Simulation summary

crystal	space group	case	theory	remark	hole effective mass (harmonic mean over directions) [m₀]
Sc$_2$InAl$_3$Mg$_3$O$_{12}$	Cm	+1% (001) biaxial strain	PBEsol	doubtful	2.311